First-principles data

With r2SCAN+rVV10, we obtain for SiH2(NEt2)2 adsorbed on hydroxylated bixbyite In2O3(111), with 3.4 bridging OH per nm² (coverage 0.56 per nm², intact) (remark: at best metastable, as a reacted form is lower in r2SCAN+rVV10; a bond of the surface opens) a min. d(N–In), adsorbate N to surface In of 2.41 Å, a min. d(H–In), adsorbate H to surface In of 1.98 Å, a min. d(Si–O), adsorbate Si to surface O of 1.73 Å, a largest change in d(Si–H) from the free to the adsorbed molecule of 0.158 Å, a largest change in d(Si–N) from the free to the adsorbed molecule of 0.134 Å and a largest change in d(C–N) from the free to the adsorbed molecule of 0.031 Å.